bare Cu(111) substrate, ordered monolayer of the thiol C11H25NS (R-SH → RS* + ½ H2, R = 11-aminoundecyl), coverage 5.21 molecules nm⁻², 2 per surface cell
functional: rev-vdW-DF2
remark: this kind of calculation missed its lab check; without the metal adatoms that real thiolates bind; such changes were mostly too negative
work function difference (coated minus uncoated): -1.02 eV

bare W(110) substrate, ordered monolayer of the phosphonic acid C8H19O3P (R-PO(OH)2 → RPO3H* + ½ H2, R = octyl), coverage 3.54 molecules nm⁻², 1 per surface cell
functional: r2SCAN+rVV10 on rev-vdW-DF2 geometries
remark: this kind of calculation missed its lab check; such changes were mostly too negative
work function difference (coated minus uncoated): -2.30 eV

bare Mo(110) substrate, ordered monolayer of the thiol C12H10S (R-SH → RS* + ½ H2, R = biphenyl-4-yl), coverage 3.58 molecules nm⁻², 1 per surface cell
functional: rev-vdW-DF2
remark: this kind of calculation missed its lab check; such changes were mostly too negative
work function difference (coated minus uncoated): -1.21 eV

bare rutile TiO2(110), ordered monolayer of the phosphonic acid C12H27O3P (R-PO(OH)2 → RPO3H* + H*, R = dodecyl, H* on a surface anion), coverage 3.49 molecules nm⁻², 2 per surface cell
functional: r2SCAN+rVV10 on rev-vdW-DF2 geometries
remark: this kind of calculation missed its lab check; sensitive to the slab's thickness; such changes were mostly too negative; protons moved, so the layer isn't quite the equation's product
vacuum level shift ΔE_vac on coating, excluding band bending: -1.48 eV

α-Al2O3 (surface orientation (0001), no adsorbates), ordered monolayer of the thiol C2H6S (R-SH → RS* + H*, R = ethyl, H* on a surface anion), coverage 5.11 molecules nm⁻², 1 per surface cell
functional: rev-vdW-DF2
remark: this kind of calculation missed its lab check; such changes were mostly too negative
vacuum level shift ΔE_vac on coating, excluding band bending: 0.51 eV

pristine (100) face of TiN, ordered monolayer of the phosphonic acid C4H11O3P (R-PO(OH)2 → RPO3H* + ½ H2, R = butyl), coverage 3.2 molecules nm⁻², 2 per surface cell
functional: optB88-vdW on rev-vdW-DF2 geometries
remark: this kind of calculation missed its lab check; such changes were mostly too negative; noisy by about 0.05 eV
work function difference (coated minus uncoated): 0.40 eV

bare Ru(0001), ordered monolayer of the phosphonic acid C11H25O3P (R-PO(OH)2 → RPO3H* + ½ H2, R = undecyl), 3.97 molecules per nm², 1 per cell
functional: r2SCAN+rVV10 on rev-vdW-DF2 geometries
remark: this kind of calculation missed its lab check; such changes were mostly too negative
work function difference (coated minus uncoated): -2.49 eV

bare monoclinic WO3(001) substrate, ordered monolayer of the alcohol C4H10O (R-OH → RO* + H*, R = butyl, H* on a surface anion), coverage 3.69 molecules nm⁻², 2 per surface cell
functional: optB88-vdW on rev-vdW-DF2 geometries
remark: this kind of calculation missed its lab check; such changes were mostly too negative; protons moved, so the layer isn't quite the equation's product
vacuum level shift ΔE_vac on coating, excluding band bending: -2.05 eV

bare monoclinic HfO2(-111) substrate, ordered monolayer of the amine C4H11N (R-NH2 → RNH2*, R = butyl), coverage 2.29 molecules nm⁻², 1 per surface cell
functional: rev-vdW-DF2
remark: this kind of calculation missed its lab check; such changes were mostly too negative
vacuum level shift ΔE_vac on coating, excluding band bending: -1.43 eV

pristine (111) face of Cu2O, ordered monolayer of the amine C8H19N (R-NH2 → RNH2*, R = octyl), coverage 4.84 molecules nm⁻², 3 per surface cell
functional: r2SCAN+rVV10 on rev-vdW-DF2 geometries
remark: this kind of calculation missed its lab check; such changes were mostly too negative; a non-stoichiometric surface may be more stable; not every molecule is bonded to the surface; includes a rearrangement of the surface
vacuum level shift ΔE_vac on coating, excluding band bending: -2.58 eV